DFT results

crystal  space group  system  theory  substitution energy [eV]
Ba₅Hf₄S₁₃  I4/mmm  substitutional Pb impurity at the Ba site (site 2 of 3), 1 in 10  hybrid DFT (HSE06)  4.6